First-principles data

At the B3LYP-D4/C-PCM with no outer waters level, aqueous [TeO2(OH)4]²⁻ (octahedral, singlet) shows a shortest bond length from Te to oxo of 1.869 Å, a longest bond length from Te to oxo of 1.888 Å and a bond length R(Te–OH) of 2.047 angstrom.